According to transition-state theory on optB88-vdW//r2SCAN+rVV10, the reaction OH* + pyrrole → NC4H4* + H2O on amorphous Al2O3 with 7.2 OH per 100 Å² of surface (surface cell area 1.11 nm², p = 10 Pa) (remark: r2SCAN+rVV10 missed its lab check on sticking probabilities; includes a surface proton's move; one patch of a glass that a learned potential made; other bonds change too; the slab has a lower form) has a log10 of the net rate per site in s⁻¹, ignoring competing reactions (150 °C) of -8.1, a log10 of the net rate per site in s⁻¹, ignoring competing reactions (250 °C) of -5.9, a log10 of the net rate per site in s⁻¹, ignoring competing reactions (350 °C) of -4.4 and a log10 of the net rate per site in s⁻¹, ignoring competing reactions (450 °C) of -3.4.
At the transition-state theory on rev-vdW-DF2//r2SCAN+rVV10 level, the reaction O-[C3H9Si]* + Hf(OiPr)4 → O-Hf(OiPr)3* + [C3H9Si]OiPr (Hf(OiPr)4 = tetraisopropoxohafnium) at a full inhibitor layer of (dimethylamino)trimethylsilane (bound by SiMe3(NMe2) + H* → SiC3H9* + C2H7N; 2.8 per nm²), less one molecule per cell, on amorphous SiO2 with 4.1 OH per 100 Å² of surface (surface cell area 1.45 nm², p = 10 Pa) (remark: not checked against measurements; crowded by its periodic images; from a constrained structure, not a true saddle; one patch of a glass that a learned potential made; the slab has a lower form; the top may be a constrained point on the way into the layer; with estimated vibrations) shows a log10 of the net rate per site in s⁻¹, ignoring competing reactions (150 °C) of -4.8, a log10 of the net rate per site in s⁻¹, ignoring competing reactions (250 °C) of -4.9 and a log10 of the net rate per site in s⁻¹, ignoring competing reactions (350 °C) of -4.9.
According to transition-state theory on ωB97M-V//r2SCAN+rVV10, the reaction O-H* + HfCl4 → O-HfCl3* + HCl at a full inhibitor layer of HCOOH (bound by HCOOH + OH* → CHO2* + H2O; 6.7 per nm²), less one molecule per cell, on amorphous HfO2 with 6.7 OH per nm² (1.19 nm² cell, gas at 10 Pa) (remark: not checked against measurements; from a constrained structure, not a true saddle; one patch of a glass that a learned potential made; other bonds change too; with estimated vibrations) has a log10 of the net rate per site in s⁻¹, ignoring competing reactions (150 °C) of -12.9, a log10 of the net rate per site in s⁻¹, ignoring competing reactions (250 °C) of -8.9 and a log10 of the net rate per site in s⁻¹, ignoring competing reactions (350 °C) of -7.6.
At the transition-state theory on rev-vdW-DF2//r2SCAN+rVV10 level, the reaction RuO4 → RuO3* + O* at a full inhibitor layer of butanal (bound by butanal → C4H7O* + ½ H2; 3.8 per nm²), less one molecule per cell, on pristine Ru(0001) (surface cell area 1.57 nm², p = 10 Pa) (remark: not checked against measurements; from a constrained structure, not a true saddle; its electronic state is in doubt; the inhibitors move aside, over an unknown barrier; the product can fall back, so it assumes a further step that takes 1 s; with estimated vibrations) shows a log10 of the net rate per site in s⁻¹, ignoring competing reactions (150 °C) of 1.9, a log10 of the net rate per site in s⁻¹, ignoring competing reactions (250 °C) of 1.6 and a log10 of the net rate per site in s⁻¹, ignoring competing reactions (350 °C) of 1.4.